{"compound": "As4MoV", "space_group": "Cm", "method": "r²SCAN", "11 component of the elastic stiffness tensor in Voigt notation [GPa]": 299, "12 component of the elastic stiffness tensor in Voigt notation [GPa]": 66.2, "13 component of the elastic stiffness tensor in Voigt notation [GPa]": 64.5, "22 component of the elastic stiffness tensor in Voigt notation [GPa]": 228, "23 component of the elastic stiffness tensor in Voigt notation [GPa]": 88.6, "33 component of the elastic stiffness tensor in Voigt notation [GPa]": 252}
{"compound": "YScSn2", "space_group": "Pmc21", "method": "r²SCAN", "real part of the dielectric constant at a wavelength of 633 nm": 7.1, "imaginary part of the dielectric function at 633 nm": 18}
{"compound": "CoTiWO6", "space_group": "P-31c", "method": "r2SCAN+U", "absolute value of eQV_zz/h at the oxygen nucleus [MHz]": 1.85, "maximum oxygen nuclear quadrupole resonance (NQR) frequency [MHz]": 0.521}
{"compound": "Au3Ba2Ge5", "space_group": "Ibam", "method": "r²SCAN", "worst-axis resistivity scaling figure of merit ρ_0 × λ [×10⁻¹⁶ Ω m²]": 51.4}